* Pt₂Se₃S in C2/m: rev-vdW-DF2 volume 20.0 Å3/atom
* Ta₂Nb₂CrN₅ in I4mm: MACE-MPA-0 (machine-learned potential) (remark: not the ground state) volume 10.6 Å3/atom
* TaCrP in P-62m: optB88-vdW volume 13.4 Å3/atom
* TaW2 in C2/m: DFT (PBEsol) volume 16.2 Å3/atom
* MoCo₂Ni in Fmmm: r2SCAN meta-GGA volume 11.4 Å3/atom
* CaSn2P2 in R-3m: rev-vdW-DF2 volume 24.7 Å3/atom
* Fe₄Co in P-3m1: DFT (PBEsol) volume 9.8 Å3/atom
* MgTiNi in P4/nmm: r2SCAN meta-GGA volume 15.6 Å3/atom
* Al₃Pt₂ in P-3m1: GAM volume 16.4 Å3/atom
* Cd₂ZnS₃ in Cm: DFT-LDA volume 21.8 Å3/atom
* ScHf2Al3 in Imma: DFT (PBEsol) volume 18.4 Å3/atom
* ZrCoSi in Pnma: DFT (PBEsol) volume 14.4 Å3/atom
* CdPbP₂ in I-42d: r2SCAN meta-GGA volume 27.1 Å3/atom
* Al₅N₃As₂ in C2: r2SCAN meta-GGA volume 14.3 Å3/atom
* Sn2Ge3Se4Te in Cm: DFT (PBEsol) volume 24.7 Å3/atom
* V₃CrMoAl in I4/mmm: r2SCAN meta-GGA volume 13.6 Å3/atom